Computed values

AuCu6Si (space group P-6m2) by r²SCAN+rVV10 → calculated energy band gap 0.00 eV
CsRbSn2Br6 (space group R32) by HSE06 hybrid DFT → heat of formation -1.33 eV per atom
trigonal BeCd2Te3 (space group P3m1), +1.2% biaxial strain in the (0001) plane by PBEsol+D3(BJ) → average volume per atom 29.1 Å³/atom
TiRhCuAl (space group F-43m) by revTPSS → electronic density of states near the Fermi level (within about 0.2 eV) 0.799 states/eV per atom, mean Fermi velocity ⟨vF⟩ 2.865 10⁵ m/s